First-principles data

[DFT-PBEsol] CrSrBaO4(010) surface (space group P2_1/m, no. 11), 14.4 Å film: IP = 3.00 eV
[DFT (LDA)] CaBaLi2P2(11-20) surface (space group P-3m1, no. 164), 6.6 Å film: IP = 3.13 eV
[DFT-HSE06] SnIn2O5(001) surface (space group Cmcm, no. 63), 15.7 Å film: IP = 7.45 eV
[BEEF-vdW] PdPb2Cl6(001) surface (space group P2_1/c, no. 14), 16.1 Å film: IP = 6.48 eV